First-principles data

According to r2SCAN meta-GGA, AgF₁₂In₄ (#139) has a magnetic moment per atom of 0.00 μB/atom.
At the r2SCAN meta-GGA level, Ca2In8Bi (P4/mmm) shows a hyperbolic window width of 0.00 eV and a mean interband ε″ (800–2500 nm) of 68.